- MoP (space group P-6m2), freestanding 0.84-nm-thick (10-10)-oriented thin film, 6 atomic layers thick, inequivalent surfaces, P termination on top, current in the [0001] direction at 300 K: RPBE on rescaled r²SCAN geometries (remark: not checked against measurements) ballistic conductance per width (Fermi level shifted by -0.2 eV) 8.24 G₀/nm, ballistic conductance per width (Fermi level shifted by -0.1 eV) 9.50 G₀/nm, ballistic conductance per width (Fermi level shifted by +0.1 eV) 6.90 G₀/nm, ballistic conductance per width (Fermi level shifted by +0.2 eV) 5.55 G₀/nm
- RuSi (space group Pm-3m), freestanding 0.41-nm-thick (110)-oriented thin film, thickness 2 ML, temperature 300 K, current direction [1-10]: PBEsol + non-self-consistent spin-orbit coupling on rescaled r²SCAN geometries (remark: not checked against measurements) ballistic conductance per width 4.89 G₀/nm, ballistic conductance per cross-sectional area 0.920 ×10¹⁵ S/m², ratio to the bulk's ballistic conductance per area 2.14, ratio to the bulk's conductivity (at the same constant relaxation time) 1.06
- Mo (space group Im-3m), free-standing 0.95 nm thick (100) film, 6 atomic layers, 300 K, current along [001]: r2SCAN (remark: not checked against measurements) ballistic conductance per width (Fermi level shifted by -0.2 eV) 14.8 G₀/nm, ballistic conductance per width (Fermi level shifted by -0.1 eV) 13.2 G₀/nm, ballistic conductance per width (Fermi level shifted by +0.1 eV) 11.3 G₀/nm, ballistic conductance per width (Fermi level shifted by +0.2 eV) 9.15 G₀/nm
- AlRu (space group Pm-3m), freestanding 0.78-nm-thick (111)-oriented thin film, thickness 9 atomic layers, two Al-terminated surfaces, T = 300 K, I ∥ [1-21]: RPBE on rescaled r²SCAN geometries (remark: not checked against measurements) ballistic conductance per width (Fermi level shifted by -0.2 eV) 7.13 G₀/nm, ballistic conductance per width (Fermi level shifted by -0.1 eV) 6.22 G₀/nm, ballistic conductance per width (Fermi level shifted by +0.1 eV) 5.19 G₀/nm, ballistic conductance per width (Fermi level shifted by +0.2 eV) 6.12 G₀/nm
- Ir (space group Fm-3m), freestanding 3.11-nm-thick (111)-oriented thin film, thickness 14 ML, temperature 300 K, current direction [1-21]: r2SCAN (remark: not checked against measurements) ballistic conductance per width 68.0 G₀/nm, ballistic conductance per cross-sectional area 1.69 ×10¹⁵ S/m², ratio to the bulk's ballistic conductance per area 0.852, ratio to the bulk's conductivity (at the same constant relaxation time) 0.743
- AlRh (space group Pm-3m), freestanding 1.89-nm-thick (110)-oriented thin film, thickness 9 ML, temperature 300 K, current direction [1-10]: PBEsol on rescaled r²SCAN geometries (remark: not checked against measurements) ballistic conductance per width 8.12 G₀/nm, ballistic conductance per cross-sectional area 0.333 ×10¹⁵ S/m², ratio to the bulk's ballistic conductance per area 0.787, ratio to the bulk's conductivity (at the same constant relaxation time) 0.672
- Cu (space group Fm-3m), freestanding 0.72-nm-thick (100)-oriented thin film, slab of 4 atomic layers, ordered H adlayer (7.8 atoms/nm²) on the top surface, 300 K, transport along [011]: PBEsol on rescaled r²SCAN geometries (remark: not checked against measurements) ballistic conductance per width (Fermi level shifted by -0.2 eV) 7.34 G₀/nm, ballistic conductance per width (Fermi level shifted by -0.1 eV) 5.94 G₀/nm, ballistic conductance per width (Fermi level shifted by +0.1 eV) 6.65 G₀/nm, ballistic conductance per width (Fermi level shifted by +0.2 eV) 6.27 G₀/nm
- Nb (space group Im-3m), freestanding 1.88-nm-thick (110)-oriented thin film, thickness 8 ML, temperature 300 K, current direction [1-1-1]: r2SCAN (remark: not checked against measurements) ballistic conductance per width (Fermi level shifted by -0.2 eV) 35.8 G₀/nm, ballistic conductance per width (Fermi level shifted by -0.1 eV) 34.3 G₀/nm, ballistic conductance per width (Fermi level shifted by +0.1 eV) 32.8 G₀/nm, ballistic conductance per width (Fermi level shifted by +0.2 eV) 31.6 G₀/nm
- AlPt (space group P2_13), freestanding 1.03-nm-thick (110)-oriented thin film, 18-atomic-layer slab, Al-terminated on both sides, unrelaxed spacing of 0.65 Å to the subsurface Al/Pt layer, T = 300 K, transport along [001]: RPBE on rescaled r²SCAN geometries (remark: not checked against measurements) ballistic conductance per width 4.97 G₀/nm, ballistic conductance per cross-sectional area 0.367 ×10¹⁵ S/m², ratio to the bulk's ballistic conductance per area 1.58, ratio to the bulk's conductivity (at the same constant relaxation time) 1.25
- CuAl2 (space group I4/mcm), free-standing 1.7 nm thick (100) film, 17 atomic layers, both faces Al-terminated and cut 1.09 Å above the next Al layer, 300 K, current along [001]: r2SCAN (remark: not checked against measurements) ballistic conductance per width (Fermi level shifted by -0.2 eV) 17.5 G₀/nm, ballistic conductance per width (Fermi level shifted by -0.1 eV) 18.3 G₀/nm, ballistic conductance per width (Fermi level shifted by +0.1 eV) 20.1 G₀/nm, ballistic conductance per width (Fermi level shifted by +0.2 eV) 19.9 G₀/nm
- NbP (space group I4_1md), freestanding 1.09-nm-thick (112)-oriented thin film, 10 atomic layers thick, inequivalent surfaces, Nb termination on top, current in the [1-10] direction at 300 K: PBEsol + non-self-consistent spin-orbit coupling on rescaled r²SCAN geometries (remark: not checked against measurements; functionals differ widely on its moments) ballistic conductance per width (Fermi level shifted by -0.2 eV) 3.48 G₀/nm, ballistic conductance per width (Fermi level shifted by -0.1 eV) 3.40 G₀/nm, ballistic conductance per width (Fermi level shifted by +0.1 eV) 3.59 G₀/nm, ballistic conductance per width (Fermi level shifted by +0.2 eV) 3.76 G₀/nm
- NiAl (space group Pm-3m), free-standing 0.72 nm thick (100) film, 5 atomic layers, both faces Al-terminated, with 6.1 N atoms/nm² adsorbed in an ordered layer on the top face, 300 K, current along [011]: r2SCAN (remark: not checked against measurements) ballistic conductance per width (Fermi level shifted by -0.2 eV) 7.96 G₀/nm, ballistic conductance per width (Fermi level shifted by -0.1 eV) 7.26 G₀/nm, ballistic conductance per width (Fermi level shifted by +0.1 eV) 7.57 G₀/nm, ballistic conductance per width (Fermi level shifted by +0.2 eV) 7.74 G₀/nm
- Ag (space group Fm-3m), free-standing 3.08 nm thick (111) film, 13 atomic layers, 300 K, current along [1-21]: PBEsol + non-self-consistent spin-orbit coupling on rescaled r²SCAN geometries (remark: not checked against measurements) ballistic conductance per width 33.6 G₀/nm, ballistic conductance per cross-sectional area 0.857 ×10¹⁵ S/m², ratio to the bulk's ballistic conductance per area 0.968, ratio to the bulk's conductivity (at the same constant relaxation time) 0.939
- Rh (space group Fm-3m), freestanding 0.66-nm-thick (111)-oriented thin film, slab of 3 atomic layers, ordered F adlayer (8 atoms/nm²) on the top surface, 300 K, transport along [10-1]: r2SCAN (remark: not checked against measurements) ballistic conductance per width (Fermi level shifted by -0.2 eV) 14.4 G₀/nm, ballistic conductance per width (Fermi level shifted by -0.1 eV) 14.5 G₀/nm, ballistic conductance per width (Fermi level shifted by +0.1 eV) 12.2 G₀/nm, ballistic conductance per width (Fermi level shifted by +0.2 eV) 12.7 G₀/nm
- TaN (space group P-6m2), free-standing 0.73 nm thick (11-20) film, 5 atomic layers, 300 K, current along [1-100]: r2SCAN (remark: not checked against measurements; magnetic here, unlike the bulk, perhaps spuriously; functionals differ widely on its moments; very sensitive to the Fermi level) ballistic conductance per width (Fermi level shifted by -0.2 eV) 2.39 G₀/nm, ballistic conductance per width (Fermi level shifted by -0.1 eV) 2.12 G₀/nm, ballistic conductance per width (Fermi level shifted by +0.1 eV) 1.33 G₀/nm, ballistic conductance per width (Fermi level shifted by +0.2 eV) 1.40 G₀/nm
- CoSi2 (space group Fm-3m), freestanding 0.75-nm-thick (110)-oriented thin film, slab of 4 atomic layers, ordered N adlayer (5 atoms/nm²) on the top surface, 300 K, transport along [1-10]: r2SCAN (remark: not checked against measurements) ballistic conductance per width 4.96 G₀/nm, ballistic conductance per cross-sectional area 0.512 ×10¹⁵ S/m², ratio to the bulk's ballistic conductance per area 0.641, ratio to the bulk's conductivity (at the same constant relaxation time) 0.417, ratio to the clean film's ballistic conductance (along the same crystal direction) 0.684
- TiSi2 (space group Fddd), free-standing 1.98 nm thick (111) film, with a the shortest axis and c the longest, 32 atomic layers, both faces Si-terminated and cut 0.28 Å above the next Si layer, 300 K, current along [1-10]: r2SCAN (remark: not checked against measurements; partly reconstructed from the ideal cut) ballistic conductance per width 11.2 G₀/nm, ballistic conductance per cross-sectional area 0.439 ×10¹⁵ S/m², ratio to the bulk's ballistic conductance per area 0.706, ratio to the bulk's conductivity (at the same constant relaxation time) 0.381
- CoSi (space group P2_13), freestanding 0.66-nm-thick (100)-oriented thin film, 12-atomic-layer slab, both sides Co/Si-terminated and cleaved 0.87 Å above the next Co/Si plane, top side covered by an ordered N overlayer (5.2 atoms nm⁻²), at 300 K, current parallel to the more conductive in-plane <100> axis: r2SCAN (remark: not checked against measurements; magnetic here, unlike the bulk, perhaps spuriously; functionals differ widely on its moments) ballistic conductance per width (Fermi level shifted by -0.2 eV) 2.52 G₀/nm, ballistic conductance per width (Fermi level shifted by -0.1 eV) 2.43 G₀/nm, ballistic conductance per width (Fermi level shifted by +0.1 eV) 2.25 G₀/nm, ballistic conductance per width (Fermi level shifted by +0.2 eV) 2.61 G₀/nm
- Ru (space group P6_3/mmc), freestanding 1.07-nm-thick (0001)-oriented thin film, slab of 5 atomic layers, ordered F adlayer (7.9 atoms/nm²) on the top surface, 300 K, transport along [1-100]: RPBE on rescaled r²SCAN geometries (remark: not checked against measurements) ballistic conductance per width (Fermi level shifted by -0.2 eV) 17.6 G₀/nm, ballistic conductance per width (Fermi level shifted by -0.1 eV) 19.9 G₀/nm, ballistic conductance per width (Fermi level shifted by +0.1 eV) 21.2 G₀/nm, ballistic conductance per width (Fermi level shifted by +0.2 eV) 21.1 G₀/nm
- Si2W (space group I4/mmm), freestanding 1.14-nm-thick (110)-oriented thin film, thickness 5 ML, temperature 300 K, current direction [1-10]: PBEsol + non-self-consistent spin-orbit coupling on rescaled r²SCAN geometries (remark: not checked against measurements) ballistic conductance per width 6.26 G₀/nm, ballistic conductance per cross-sectional area 0.427 ×10¹⁵ S/m², ratio to the bulk's ballistic conductance per area 3.24, ratio to the bulk's conductivity (at the same constant relaxation time) 1.55
- Ni2Si (space group Pnma), freestanding 0.49-nm-thick (100)-oriented thin film, 12 atomic planes thick, nickel outermost on each side, initially 0.63 Å from the nickel plane beneath, conduction along [010] at 300 K: r2SCAN (remark: not checked against measurements) ballistic conductance per width 5.22 G₀/nm, ballistic conductance per cross-sectional area 0.820 ×10¹⁵ S/m², ratio to the bulk's ballistic conductance per area 1.26, ratio to the bulk's conductivity (at the same constant relaxation time) 0.895
- W (space group Im-3m), free-standing 0.46 nm thick (111) film, 5 atomic layers, 300 K, current along [10-1]: PBEsol + non-self-consistent spin-orbit coupling on rescaled r²SCAN geometries (remark: not checked against measurements; very sensitive to the Fermi level) ballistic conductance per width (Fermi level shifted by -0.2 eV) 4.34 G₀/nm, ballistic conductance per width (Fermi level shifted by -0.1 eV) 3.85 G₀/nm, ballistic conductance per width (Fermi level shifted by +0.1 eV) 1.26 G₀/nm, ballistic conductance per width (Fermi level shifted by +0.2 eV) 2.20 G₀/nm
- TaP (space group I41md), free-standing 0.43 nm thick (112) film, 4 atomic layers, unlike faces with the top one Ta-terminated, 300 K, current along [11-1]: r2SCAN (remark: not checked against measurements; gapped, so only thermal carriers conduct and the value is very unsure) ballistic conductance per width 0.140 G₀/nm, ballistic conductance per cross-sectional area 0.0249 ×10¹⁵ S/m², ratio to the bulk's ballistic conductance per area 0.811, ratio to the bulk's conductivity (at the same constant relaxation time) 0.533
- Ta (space group Im-3m), freestanding 0.7-nm-thick (110)-oriented thin film, slab of 3 atomic layers, ordered N adlayer (6.5 atoms/nm²) on the top surface, 300 K, transport along [1-1-1]: RPBE on rescaled r²SCAN geometries (remark: not checked against measurements) ballistic conductance per width 7.95 G₀/nm, ballistic conductance per cross-sectional area 0.870 ×10¹⁵ S/m², ratio to the bulk's ballistic conductance per area 0.515, ratio to the bulk's conductivity (at the same constant relaxation time) 0.288, ratio to the clean film's ballistic conductance (along the same crystal direction) 0.616